gas-phase dissociation Al(MeCp)Me2⁻ (rearranged) → AlMe2 + MeCp⁻; ωB97M-V//ωB97X-D3(BJ) (remark: not checked against measurements; the ion is at best metastable); reaction energy for dissociation at 0 K 1.68 eV
single Sb adatom on free-standing monolayer h-BN with an H-terminated six-atom ring vacancy (6 rim atoms, one H each); RPBE on r²SCAN+rVV10 geometries (remark: the same calculation in r2SCAN+rVV10 missed its lab check); ETS − E_free atom for penetration through the sheet 1.94 eV; ΔETS for passing through the sheet (ref. adatom on pristine sheet) 1.83 eV
a-Al2O3 with an OH site density of 7.2 sites/nm², reaction [C4H9O3P]H* + MoO2Cl2 → [C4H9O3P]MoOCl2(OH)* at a full inhibitor layer of butylphosphonic acid (bound by BuPO3H2 + OH* → PC4H10O3* + H2O; 5.4 per nm²), slab cell with a surface area of 1.11 nm²; r²SCAN+rVV10 (remark: an unconfirmed saddle; one patch of a glass that a learned potential made; the reference layer relaxed to a lower form; the slab has a lower form); reacting H-O distance at the transition state (shorter of two) 1.16 Å; longer forming-or-breaking H-O distance at the TS 1.30 Å; reacting Mo-O distance at the transition state 2.17 Å
low-density amorphous InGaZnO4 (5.53 g/cm³), Zn atom (neighbours O at 1.85, 1.85 and 2.11 Å; H at 1.82 Å; nearest metal Zn at 2.92 Å; 1.82 Å from the defect) at interstitial H (charge 0; as H on metal; nearest metals Zn at 1.8 Å, Zn at 1.8 Å, Zn at 2.8 Å, Ga at 3.1 Å and Ga at 3.1 Å); LAK on r²SCAN geometries (remark: a learned potential made the glass; the structure isn't a minimum in HSE06; the isotropic part lacks core polarization; this form is never the stable one in HSE06); isotropic ⁶⁷Zn hyperfine coupling constant -32.0 MHz; ⁶⁷Zn hyperfine coupling Axx (smallest-magnitude principal value) -16.2 MHz; intermediate-magnitude principal component of the zinc-67 hyperfine interaction -32.8 MHz; principal value of A(⁶⁷Zn) with the largest magnitude -47.1 MHz
SiHN(C(CH3)(NCH3))(CH3)* → SiN(C(CH3)(NCH3))(CH3)* + H* on the Ni/Si-terminated NiSi(111) surface; rev-vdW-DF2 (remark: not checked against measurements; the surface itself rearranges); energy change of the surface reaction, each species adsorbed on its own -0.70 eV
single gas-phase pair of neutral O and Ba atoms, vs. Ecm, classical scattering on the repulsive part of V(r), lowest state found; scalar-relativistic CCSD(T) (remark: not checked against measurements); transport cross section at 100 eV 3.12 Å²; transport cross section at 300 eV 1.94 Å²; transport cross section at 1000 eV 0.940 Å²; transport cross section at 3000 eV 0.431 Å²
gas-phase dissociative ionization e⁻ + AlH2(NEtMe2) → AlH2 + NEtMe2⁺ + 2 e⁻; CCSD(T)//ωB97X-D3(BJ) (remark: not checked against measurements); thermodynamic threshold (T = 0 K) 8.91 eV
cyclo-CCCH(O)CHCHCH adsorption structure on Mo(110); r²SCAN+rVV10//rev-vdW-DF2 (remark: the same calculation in rev-vdW-DF2 missed its lab check); formation energy taking H2O(g), CH4(g) and H2(g) as reference states 5.56 eV
interstitial oxygen just below the Al/Co-terminated (110) surface of CoAl, 7 O adatoms per cell (10.3 nm⁻²), the most weakly bound one moved to its preferred site between 2.15 and 4.3 Å deep while the rest remain adsorbed; RPBE on rescaled rev-vdW-DF2 geometries (remark: the same calculation in rev-vdW-DF2 missed its lab check on pure metals; magnetic, but relaxed without spin; reference state: magnetic, but relaxed without spin); energy relative to adsorbed O 2.60 eV
CF2 on the 2×1 reconstructed Ge(100) surface terminated by one H per dimer atom, coverage 0.78 per nm², reacted: CHF2 (with H from the surface, on Ge); RPBE-D3//r²SCAN+rVV10 (remark: not checked against measurements; other products may be lower); ΔE_ads, reactive, from the gas phase (exothermic < 0) -2.44 eV
clean (111) surface of Pt, reaction MoO2Cl2 → MoOCl2* + O* (dissociative adsorption), lateral cell area of 1.07 nm²; r²SCAN+rVV10 (remark: its electronic state is in doubt; other bonds change too); d(Mo–O) at the TS (bond cleaved) 2.51 Å; lower limit of the transition-state imaginary frequency 85 1/cm
PdAl (space group P213, No. 198), random distribution of aluminum vacancies, Al-site fraction 12%, overall site fraction 6.2/100; PBEsol; typical spacing from one aluminum atom to the closest other aluminum atom 2.95 Å; typical separation of Al from its nearest Pd neighbour 2.53 Å; typical spacing from one palladium atom to the closest other palladium atom 2.93 Å
single gas-phase pair of neutral F and La atoms, vs. Ecm, classical scattering on the repulsive part of V(r), lowest state found; scalar-relativistic r²SCAN (remark: not checked against measurements); transport cross section at 100 eV 3.11 Å²; transport cross section at 300 eV 1.98 Å²; transport cross section at 1000 eV 0.994 Å²
gas-phase reaction AlCpCl2 → AlCl2 + Cp; a collision-limit estimate on PBE0-D3(BJ) with Lindemann falloff (remark: not checked against measurements); log10 of the upper-bound first-order rate constant (s⁻¹) at 300 °C under 100 Pa of N2 -10.9
zinc-blende SiC, vanadium-for-Si substitution, charge state +1, free-carrier scattering neglected, defect concentration 1 × 10²⁰ cm⁻³; HSE06 (partly with r²SCAN force constants) + T-matrix and Boltzmann transport (remark: the same calculation in r2SCAN missed its lab check on dopants that give free carriers; the defect's scattering is probably a little low; from a small supercell, whose images affect the defect strongly); average phonon-defect scattering rate at 2 THz 0.16 ns⁻¹; average phonon-defect scattering rate at 3 THz 0.88 ns⁻¹; average phonon-defect scattering rate at 4 THz 3.2 ns⁻¹; average phonon-defect scattering rate at 6 THz 36 ns⁻¹; average phonon-defect scattering rate at 8 THz 130 ns⁻¹; average phonon-defect scattering rate at 12 THz 59 ns⁻¹
clean CoSi2(111) with the surface stacking sequence Si/Co/Si, F atom (bonded to Si of the surface) of reacted CF3 (split into CF2 (on Co and Si) and F (on Si)), areal coverage of 0.91 per square nanometer; RPBE ΔSCF on r²SCAN+rVV10 geometries (remark: not checked against measurements; other products may be lower); F 1s binding energy plus the adsorbate-free surface's work function minus the 1s binding energy of F bonded to H in gaseous HF -4.70 eV